Task: estimate the SCAN result for VCr (Pm-3m) (remark: doubtful).
Answer: ΔE_mix vs. Im-3m V and Im-3m Cr -81.58 meV atom⁻¹